According to DFT (r2SCAN), Mg4FeRh5 (P4/mmm) has an average Bader charge of Mg of 1.58 e, an average Bader charge of Fe of 0.69 e and an average Bader charge of Rh of -1.41 e.
At the DFT (r2SCAN) level, GdPt3 (Pm-3m, No. 221) shows a heat of formation of -1.00 eV atom⁻¹.
At the DFT (r2SCAN) level, Au12Zn3Al (P4/mmm, No. 123) shows an unscreened free-carrier plasma energy ħω_p of 7.50 eV, a lowest bare plasma energy over all polarisations of 7.11 eV, a localised surface plasmon Q factor (−ε1/ε2) for 633 nm light of 1.2, a fraction of incident sunlight absorbed by an opaque specimen of 23 %, a T_vis of a 10 nm film of 41 % and a hyperbolic window width of 0.00 eV.
At the r²SCAN+rVV10 level, Ge2SiAs3 (C2/m) shows a mean atomic volume of 23.4 Å³ per atom.
According to DFT (r2SCAN), Co6Ge2C (P4/mmm) has a ρλ product along the least favorable axis of 16.4 ×10⁻¹⁶ Ω m² and a spin polarisation of the current of 39 %.
According to r²SCAN with spin–orbit coupling, LiAgCu2Cl4 (I-42m, No. 121) has a valence-band spin-orbit splitting ΔSO of 0.10 eV, an energy separation of the spin-split valence bands of 0.00 meV and a SOC-induced conduction-band spin splitting of 0.00 meV.
According to DFT (r2SCAN), Zr2PdPt (Pmn21, No. 31) has a volume-normalised absorption cross-section of a small spherical particle in water over 400–700 nm of 16 μm²/μm³ and a volume-normalised absorption cross-section of a small spherical particle in water over 700–1350 nm of 5.2 μm²/μm³.
At the DFT (r2SCAN) level, SnSi(PO4)2 (C2/m) shows an average Bader volume of Sn of 20.0 Å^3, an average Bader volume of Si of 2.4 Å^3, an average Bader volume of P of 2.8 Å^3 and an average Bader volume of O of 14.0 Å^3.
According to r²SCAN+rVV10, Hg2GeSe (Pmn21, No. 31) has a mean atomic volume of 24.9 Å³ per atom.
According to DFT (r2SCAN), Sc2Zn2Al (Immm, No. 71) has a real permittivity ε′ at 633 nm of -6.6 and an ε2 at 633 nm of 12.
At the r²SCAN+U+rVV10 level, Mn2(OH)2BrCl (P3m1, No. 156) shows an E(VB) − E(VB−1) in the spin channel of the valence-band maximum of 0.00 eV.
At the DFT (r2SCAN) level, Rb2PbTe3O12 (R-3m, No. 166) shows a me* of 0.36 m₀.
According to DFT (r2SCAN), La3Zn2In (P4/mmm, No. 123) has a ρλ product along the least favorable axis of 19.5 ×10⁻¹⁶ Ω m² and a spin polarisation of the current of -2 %.
According to r²SCAN+rVV10 shifted to the HSE06 gap, RhSiTe3 (R-3, No. 148) has a refractive index extrapolated to infinite wavelength of 3.77, a high-frequency dielectric constant of 14.2, a real refractive index (589 nm) of 4.29, a double refraction at long wavelengths of 0.455, a birefringence (λ = 589 nm) of 1.305 and a direct optical absorption onset E_onset at 1 μm⁻¹ of 1.40 eV.
According to r²SCAN+rVV10, C28H26N2Te2 (P-1, No. 2) has an electron DOS mass mde of 3.1 m₀, a conduction band effective density of states Nc at room temperature of 1.4e+20 per cm³, an energy of the next conduction band above the lowest one of 1.51 eV, a hole effective mass of 2.5 m₀, a hole density-of-states effective mass of 3.1 m₀ and a VB effective density of states at room temperature of 1.3e+20 per cm³.
According to r²SCAN+rVV10, CsTlBr3 (R-3) has a calculated bandgap energy of 0.72 eV.
At the r²SCAN+U level, mullite-type NdMn2O5 shows an average Bader volume of Nd of 15.6 Å^3, an average Bader volume of Mn of 7.9 Å^3 and an average Bader volume of O of 12.3 Å^3.
According to DFT (r2SCAN), YCu2Al9 (I41/amd, No. 141) has a density of states at the Fermi energy of 0.46 per eV per atom.
According to DFT (r2SCAN), Y2CuAu3Al4 (P-4m2, No. 115) has a volume-normalised absorption cross-section of a small spherical particle in water over 400–700 nm of 25 μm²/μm³ and a volume-normalised absorption cross-section of a small spherical particle in water over 700–1350 nm of 5.5 μm²/μm³.
At the DFT (r2SCAN) level, Nb4GaB (P4/mcc, No. 124) shows a Nb 4d projected DOS at the Fermi level (states/eV per Nb atom) of 0.79, a Ga 4s projected DOS at the Fermi level (states/eV per Ga atom) of 0.010, a Ga 4p projected DOS at the Fermi level (states/eV per Ga atom) of 0.14 and a B 2p projected DOS at the Fermi level (states/eV per B atom) of 0.13.
At the DFT (r2SCAN) level, batisite (Na2BaTi2Si4O14) (Ima2, No. 46) shows a distance to the convex hull of 15 meV atom⁻¹, an atomization energy per atom of 6.18 eV atom⁻¹ and a density of 3.48 g/cm^3. Experiment gives it a density of 3.432 g/cm³ (batisite).
At the DFT (r2SCAN) level, Sr3Ga3Al (C2/m, No. 12) shows a density of states at the Fermi energy of 0.49 per eV per atom.
At the DFT (r2SCAN) level, Mg2Pt2Ga3 (C2/m, No. 12) shows an interband ε2 at 3 eV of 14 and an interband ε2 at 5 eV of 6.2.
At the DFT (r2SCAN) level, Rb2Co2NpS4 (C2/m, No. 12) shows a magnitude of ms(Co) with SOC of 2.06 μB, a magnitude of ms(Np) with SOC of 3.26 μB and a total spin mag. moment incl. SO coupling of 1.12 μB per formula unit.